First-principles data

| Formula | Symmetry | System | Method | Remark | Result |
|---|---|---|---|---|---|
| the gas-phase dissociative ionization e⁻ + HfClBr → HfBr⁺ + Cl + 2 e⁻ | - | - | CCSD(T)//ωB97X-D3(BJ) | not checked against measurements | thermochemical threshold at 0 K 12.20 eV |
| clean Cu(111) | - | surface Cu atom (bonded to 9 Cu, and to N of the adsorbate; 0.3 Å above the adsorbate-free surface's top heavy atom) beside intact adsorbed SiMe3(NMe2), adsorbate coverage of 1.14 per nm² | RPBE ΔSCF on r²SCAN+rVV10 geometries | its lab check passed, but had no case like this | Cu 2p3/2 core-level binding energy (CLBE, Fermi-level reference, aligned to one measured peak) 932.38 eV; EB(Cu 2p3/2) − EB(substrate Cu 2p3/2) -0.43 eV |
| amorphous InGaZnO4 | - | O atom (bonded to 2 In and 1 Zn at 1.96 to 2.08 Å), defect-free, quenched sample 3 | HSE06 on r²SCAN geometries | such values missed their lab check; a learned potential made the glass | NQCC C_Q for ¹⁷O 5.90 MHz |
| polycrystalline θ-CuAl2 interconnect line with a 1 nm nonconducting liner | - | trench AR 2, 295 K, non-specular walls, grains one line-width long | r²SCAN + a Boltzmann-Landauer line model | not checked against measurements; some of the line model's inputs missed their lab checks; the grain boundaries' resistance may not be converged | unit-length resistance of the line at a trench width of 8 nm 3280 Ω/μm; unit-length resistance of the line at a trench width of 10 nm 1550 Ω/μm; unit-length resistance of the line at a trench width of 15 nm 442 Ω/μm; unit-length resistance of the line at a trench width of 20 nm 193 Ω/μm; unit-length resistance of the line at a trench width of 50 nm 17.7 Ω/μm; unit-length resistance of the line at a trench width of 12 nm 871 Ω/μm |
| decomposition of surface-bound Rh(CH3C(O)CHC(CH2)O) to adsorbed Rh and adsorbed CH3C(O)CHC(CH2)O on rhodium (111) | - | - | r²SCAN+rVV10//rev-vdW-DF2 | the same calculation in rev-vdW-DF2 missed its lab check; the slab's lower magnetic state isn't used | forward activation barrier from the adsorbed reactant 0.68 eV |
| SF6 adsorbed on hydroxylated hexagonal La2O3(0001), with 10.0 OH per nm² | - | coverage 0.83 per nm², intact | RPBE-D3//r²SCAN+rVV10 | not checked against measurements; one of several forms of this termination; the surface is metastable, as it has a lower form; at best metastable, as a reacted form is lower in r2SCAN+rVV10 | adsorption energy, defined as E(adsorbate/surface) − E(surface) − E(free adsorbate) -0.25 eV |
| the reaction SiH3Cl* → SiH3* + Cl* on Ni/Si-terminated NiSi(111) precovered with 2.6 Si per nm² | - | 1.16 nm² cell | r²SCAN+rVV10//rev-vdW-DF2 | the same calculation in rev-vdW-DF2 missed its lab check on clean surfaces' barriers; the path may rise further; only an estimate, as no saddle converged | forward activation barrier from the adsorbed reactant 0.49 eV; reverse activation energy relative to the separately adsorbed products 1.39 eV; ETS − E(gas-phase reactant) 0.15 eV |
| gaseous NiCl2 | - | name: nickel dichloride | ωB97X-D3(BJ) | - | Ni–Cl distance (center to ligand) 2.065 Å; ∠Cl–Ni–Cl 180 deg |
| Ru | P63/mmc | Ta on Ru's site | r2SCAN meta-GGA | - | ΔV_rel, 216-site supercell 4.3 Å3; minimum interatomic distance between the defect atom and Ru 2.68 Å; net atomic charge of the Ta defect atom from Bader analysis 1.40 e |
| (-111)-oriented monoclinic HfO2 after surface hydroxylation (2.3 × 10¹⁴ terminal and 2.3 × 10¹⁴ bridging OH groups/cm²) | - | surface O atom (bonded to 2 H and Hf; donating an H bond to O; 0.1 Å above the adsorbate-free surface's top heavy atom) beside reacted HCl (split into Cl (on Hf) and H (on O)), adsorbate coverage of 0.76 per nm² | PBEsol ΔSCF on r²SCAN+rVV10 geometries | its lab check passed, but had no case like this; other products may be lower | O 1s core-electron binding energy (CEBE) from the adsorbate-free substrate's vacuum level on a scale anchored to one measured line 538.64 eV; EB(O 1s) − EB(substrate O 1s) 3.30 eV |
| Rh(CH2CHCH2)* → Rh(CH2CHCH)* + H* on Al/Rh-terminated RhAl(110) | - | - | r²SCAN+rVV10//rev-vdW-DF2 | this method puts whole depositions too far uphill | reaction energy for separately adsorbed reactants and products 0.11 eV |
| CH3O adsorbed on Si-terminated tetragonal WSi2(112) | - | A = 1.24 nm² | rev-vdW-DF2 | not checked against measurements | adlayer formation energy per adsorbate at 0.8 nm⁻², from CH4(g), H2O(g) and H2(g) -0.39 eV; adlayer formation energy per adsorbate at 2.4 nm⁻², from CH4(g), H2O(g) and H2(g) -0.37 eV; adlayer formation energy per adsorbate at 4.8 nm⁻², from CH4(g), H2O(g) and H2(g) -0.37 eV |